OFR2 run on rhombohedral Rb2GeSe2O8 in R-3m, no. 166 finished: directionally averaged hole effective mass (harmonic mean) = 2.424 m0
vdW-DF-cx run on rhombohedral KHgN3O6 in R3, no. 146 (remark: doubtful) finished: directionally averaged hole effective mass (harmonic mean) = 1.601 m0
HSE06+D3(BJ) run on triclinic C23H6F10O2S2 in P-1, no. 2, at 1 GPa (remark: doubtful) finished: directionally averaged hole effective mass (harmonic mean) = 2.227 m0
r2SCAN+D3(BJ) run on monoclinic C12H4Cl4S4 in P2_1/c, no. 14 (remark: doubtful) finished: directionally averaged hole effective mass (harmonic mean) = 5.426 m0